With transition-state theory on rev-vdW-DF2//r2SCAN+rVV10, we obtain for tris(dimethylamino)silane adsorbed on methyl-functionalized amorphous SiO2 (model of SiOCH) with 2.8 Si-CH3/nm² and 1.4 OH/nm² (1.45 nm² cell, gas at 10 Pa) (remark: not checked against measurements; one patch of a glass that a learned potential made; the slab may have a lower form) a base-10 logarithm of the equilibrium fractional coverage of the intact adsorbate at 250 °C, without reactions of -7.4. Calculations on HfCl4 adsorbed on a full inhibitor layer of aniline (bound by aniline + OH* → C6H6N* + H2O; 4.5 per nm²), less one molecule per cell, on a-Al2O3 (7.2 OH/nm²) (1.11 nm² cell, gas at 10 Pa) with transition-state theory on rev-vdW-DF2//r2SCAN+rVV10 (remark: not checked against measurements; one patch of a glass that a learned potential made; the slab has a lower form; with estimated vibrations) yield a base-10 logarithm of the equilibrium fractional coverage of the intact adsorbate at 250 °C, without reactions of -3.1. Calculations on MoO2Cl2 adsorbed on a full inhibitor layer of methoxytrimethylsilane (bound by SiMe3(OMe) → SiC4H11O* + ½ H2; 2.6 per nm²), less one molecule per cell, on bare Mo(110) (1.54 nm² cell, gas at 10 Pa) with transition-state theory on r2SCAN+rVV10 (remark: not checked against measurements; with estimated vibrations) yield a base-10 logarithm of the equilibrium fractional coverage of the intact adsorbate at 400 °C, without reactions of 0.0. With transition-state theory on rev-vdW-DF2//r2SCAN+rVV10, we obtain for MoO2Cl2 adsorbed on a full inhibitor layer of ethanol (bound by EtOH → C2H5O* + ½ H2; 6.7 per nm²) on pristine (100) surface of TiN (1.78 nm² cell, gas at 10 Pa) (remark: not checked against measurements; its electronic state is in doubt; the adsorbed precursor is ionized, so this holds only at about one per cell; with estimated vibrations) a base-10 logarithm of the equilibrium fractional coverage of the intact adsorbate at 400 °C, without reactions of -9.2. With transition-state theory on r2SCAN+rVV10, we obtain for (cyclopentadienyl)tris(dimethylamido)hafnium adsorbed on a full inhibitor layer of butylphosphonic acid (bound by BuPO3H2 → PC4H10O3* + ½ H2; 5.7 per nm²) on clean Ru(0001) surface (1.57 nm² cell, gas at 10 Pa) (remark: not checked against measurements; the reference layer relaxed to a lower form; with estimated vibrations) a base-10 logarithm of the equilibrium fractional coverage of the intact adsorbate at 250 °C, without reactions of -8.9. With transition-state theory on optB88-vdW//r2SCAN+rVV10, we obtain for (cyclopentadienyl)tris(dimethylamido)hafnium adsorbed on a full inhibitor layer of ethanethiol (bound by EtSH + OH* → C2H5S* + H2O; 3.3 per nm²) on amorphous HfO2 with 6.7 OH per nm² (1.19 nm² cell, gas at 10 Pa) (remark: not checked against measurements; one patch of a glass that a learned potential made; with estimated vibrations) a base-10 logarithm of the equilibrium fractional coverage of the intact adsorbate at 250 °C, without reactions of -5.1. With transition-state theory on r2SCAN+rVV10, we obtain for methoxo(methyl)bis(methylcyclopentadienyl)hafnium adsorbed on a full inhibitor layer of pyridine (bound by pyridine → C5H4N* + ½ H2; 4.7 per nm²), less one molecule per cell, on bare W(110) (1.48 nm² cell, gas at 10 Pa) (remark: not checked against measurements; the reference layer relaxed to a lower form; with estimated vibrations) a base-10 logarithm of the equilibrium fractional coverage of the intact adsorbate at 250 °C, without reactions of -5.9. With transition-state theory on ωB97M-V//r2SCAN+rVV10, we obtain for Mo(CO)6 adsorbed on β-Si3N4(0001) surface terminated with 6.0 Si-H and 6.0 NH groups per nm² (1.50 nm² cell, gas at 10 Pa) (remark: not checked against measurements) a base-10 logarithm of the equilibrium fractional coverage of the intact adsorbate at 250 °C, without reactions of -8.3.